Computed values

- tetragonal ordered ZrNiGe0.5Si0.5 in No. 99: PBEsol basal-plane ρλ 14.12 10⁻¹⁶ Ω m², ρλ along the c-axis 35.77 10⁻¹⁶ Ω m², ν (Hill average) 0.268, longitudinal wave velocity of the polycrystalline aggregate 6.232 km/s, polycrystalline shear wave velocity 3.509 km/s, θD from elastic constants 469.8 K
- tetragonal AuTi in No. 123: PBEsol basal-plane ρλ 4.964 10⁻¹⁶ Ω m², ρλ along the c-axis 7.761 10⁻¹⁶ Ω m²
- tetragonal CuPd2Sc in No. 139: PBEsol basal-plane ρλ 17.60 10⁻¹⁶ Ω m², ρλ along the c-axis 9.542 10⁻¹⁶ Ω m², ν (Hill average) 0.331, longitudinal wave velocity of the polycrystalline aggregate 5.073 km/s, polycrystalline shear wave velocity 2.547 km/s, θD from elastic constants 346.2 K
- tetragonal GeP: r2SCAN+rVV10 basal-plane ρλ 7.986 10⁻¹⁶ Ω m², ρλ along the c-axis 65.36 10⁻¹⁶ Ω m²
- tetragonal ZnPt2ScLa in No. 119: PBEsol basal-plane ρλ 12.70 10⁻¹⁶ Ω m², ρλ along the c-axis 19.04 10⁻¹⁶ Ω m², ν (Hill average) 0.416, longitudinal wave velocity of the polycrystalline aggregate 3.642 km/s, polycrystalline shear wave velocity 1.381 km/s, θD from elastic constants 171.1 K
- hexagonal Al5Mo in No. 189: PBEsol basal-plane ρλ 16.21 10⁻¹⁶ Ω m², ρλ along the c-axis 9.145 10⁻¹⁶ Ω m², ν (Hill average) 0.311, longitudinal wave velocity of the polycrystalline aggregate 6.747 km/s, polycrystalline shear wave velocity 3.535 km/s, θD from elastic constants 474.1 K
- Hf3TiRh2 in P4/mmm: PBEsol basal-plane ρλ 9.733 10⁻¹⁶ Ω m², ρλ along the c-axis 25.05 10⁻¹⁶ Ω m², ν (Hill average) 0.334, longitudinal wave velocity of the polycrystalline aggregate 4.375 km/s, polycrystalline shear wave velocity 2.186 km/s, θD from elastic constants 281.2 K
- tetragonal AgRuZrMg in No. 99, in the MgZrRuRh lattice: PBEsol basal-plane ρλ 13.45 10⁻¹⁶ Ω m², ρλ along the c-axis 9.499 10⁻¹⁶ Ω m²
- Sc2TeSe in P-6m2, +4.5% uniaxial strain along [0001], other dimensions held: PBEsol basal-plane ρλ 19.95 10⁻¹⁶ Ω m², ρλ along the c-axis 15.51 10⁻¹⁶ Ω m², strain energy per atom 18.48 meV/atom, stress along the uniaxial loading direction (positive for tension) 5.399 GPa
- tetragonal SnPd2Au in No. 123, in the AuAg2Sn lattice: PBEsol basal-plane ρλ 14.15 10⁻¹⁶ Ω m², ρλ along the c-axis 9.010 10⁻¹⁶ Ω m²
- hexagonal Ga2Rh3Ba in No. 191: PBEsol basal-plane ρλ 22.45 10⁻¹⁶ Ω m², ρλ along the c-axis 6.936 10⁻¹⁶ Ω m², ν (Hill average) 0.293, longitudinal wave velocity of the polycrystalline aggregate 4.856 km/s, polycrystalline shear wave velocity 2.628 km/s, θD from elastic constants 333.8 K
- trigonal AlY3Mg2 in No. 164: PBEsol basal-plane ρλ 16.65 10⁻¹⁶ Ω m², ρλ along the c-axis 16.95 10⁻¹⁶ Ω m², ν (Hill average) 0.252, longitudinal wave velocity of the polycrystalline aggregate 4.950 km/s, polycrystalline shear wave velocity 2.851 km/s, θD from elastic constants 322.3 K
- tetragonal Ag2Y in No. 139: r2SCAN basal-plane ρλ 16.04 10⁻¹⁶ Ω m², ρλ along the c-axis 17.65 10⁻¹⁶ Ω m²
- CaPtAl2 in R3m, on the lattice of BaPtAl2: PBEsol basal-plane ρλ 14.21 10⁻¹⁶ Ω m², ρλ along the c-axis 14.37 10⁻¹⁶ Ω m²
- tetragonal ZnAu2Zr in No. 123: PBEsol basal-plane ρλ 7.131 10⁻¹⁶ Ω m², ρλ along the c-axis 15.02 10⁻¹⁶ Ω m², ν (Hill average) 0.377
- B2 AlRu, uniaxially strained by -3.6% along [001]: r2SCAN basal-plane ρλ 5.903 10⁻¹⁶ Ω m², ρλ along the c-axis 5.015 10⁻¹⁶ Ω m², strain energy per atom 14.69 meV/atom, stress along the uniaxial loading direction (positive for tension) -10.11 GPa
- VPdAl2 in P4/mmm: vdW-DF2 basal-plane ρλ 12.87 10⁻¹⁶ Ω m², ρλ along the c-axis 10.47 10⁻¹⁶ Ω m²
- tetragonal Ta2Ge in No. 139: BEEF-vdW basal-plane ρλ 14.76 10⁻¹⁶ Ω m², ρλ along the c-axis 11.15 10⁻¹⁶ Ω m²
- tetragonal PdSe in No. 131, under 1.5 GPa pressure: PBEsol basal-plane ρλ 82.04 10⁻¹⁶ Ω m², ρλ along the c-axis 41.19 10⁻¹⁶ Ω m²
- TaPdGe in P63mc: PBEsol basal-plane ρλ 25.05 10⁻¹⁶ Ω m², ρλ along the c-axis 12.55 10⁻¹⁶ Ω m², ν (Hill average) 0.366, longitudinal wave velocity of the polycrystalline aggregate 4.487 km/s, polycrystalline shear wave velocity 2.061 km/s, θD from elastic constants 276.7 K
- tetragonal Y2SbTe in No. 123, in the In2SbTe lattice: PBEsol basal-plane ρλ 19.30 10⁻¹⁶ Ω m², ρλ along the c-axis 19.17 10⁻¹⁶ Ω m²
- tetragonal PtLaAl in No. 129: PBEsol basal-plane ρλ 11.71 10⁻¹⁶ Ω m², ρλ along the c-axis 21.04 10⁻¹⁶ Ω m², ν (Hill average) 0.414, longitudinal wave velocity of the polycrystalline aggregate 3.337 km/s, polycrystalline shear wave velocity 1.276 km/s, θD from elastic constants 154.9 K
- tetragonal Sn2GaZnBa in No. 119: PBEsol basal-plane ρλ 20.18 10⁻¹⁶ Ω m², ρλ along the c-axis 87.99 10⁻¹⁶ Ω m², ν (Hill average) 0.290, longitudinal wave velocity of the polycrystalline aggregate 3.477 km/s, polycrystalline shear wave velocity 1.891 km/s, θD from elastic constants 211.8 K
- Ag2ZnGa in I-4m2: r2SCAN basal-plane ρλ 9.824 10⁻¹⁶ Ω m²
- rhombohedral ZrHfSiP in No. 160: r2SCAN basal-plane ρλ 15.06 10⁻¹⁶ Ω m², ρλ along the c-axis 24.69 10⁻¹⁶ Ω m²
- tetragonal RuTiSi in No. 107: PBEsol basal-plane ρλ 16.97 10⁻¹⁶ Ω m², ρλ along the c-axis 14.78 10⁻¹⁶ Ω m²
- hexagonal Ti2Hf in No. 187: PBEsol basal-plane ρλ 11.76 10⁻¹⁶ Ω m², ρλ along the c-axis 11.89 10⁻¹⁶ Ω m²
- tetragonal RhTa in No. 123: SG4 basal-plane ρλ 6.247 10⁻¹⁶ Ω m², ρλ along the c-axis 6.057 10⁻¹⁶ Ω m²
- Y3PSe2 in P-3m1: PBEsol basal-plane ρλ 14.15 10⁻¹⁶ Ω m², ρλ along the c-axis 13.86 10⁻¹⁶ Ω m², ν (Hill average) 0.261, longitudinal wave velocity of the polycrystalline aggregate 5.264 km/s, polycrystalline shear wave velocity 2.995 km/s, θD from elastic constants 350.0 K
- fcc Ca, uniaxially strained by -1.5% along [111]: r2SCAN basal-plane ρλ 13.10 10⁻¹⁶ Ω m², ρλ along the c-axis 11.89 10⁻¹⁶ Ω m², strain energy per atom 1.068 meV/atom, stress along the uniaxial loading direction (positive for tension) -0.584 GPa
- trigonal ordered TaMo0.5W0.5C in No. 156: PBEsol basal-plane ρλ 11.07 10⁻¹⁶ Ω m², ρλ along the c-axis 11.21 10⁻¹⁶ Ω m², ν (Hill average) 0.260, longitudinal wave velocity of the polycrystalline aggregate 5.957 km/s, polycrystalline shear wave velocity 3.391 km/s, θD from elastic constants 478.1 K
- tetragonal Ag2Zr in No. 139, in the YAg2 lattice: PBEsol basal-plane ρλ 27.51 10⁻¹⁶ Ω m²